Compound	System	Functional	Reacting Hf-O distance at the transition state [Å]	Reacting O-Ru distance at the transition state [Å]
clean Ru(0001)	reaction Hf(OtBu)4 → Hf(OtBu)3* + OtBu* (Hf(OtBu)4 = tetrakis(tert-butoxo)hafnium) at a full inhibitor layer of bis(dimethylamino)dimethylsilane (bound by SiMe2(NMe2)2 → SiC6H17N2* + ½ H2; 1.9 per nm²), less one molecule per cell,, slab cell with a surface area of 1.57 nm²	r²SCAN+rVV10	3.27	2.14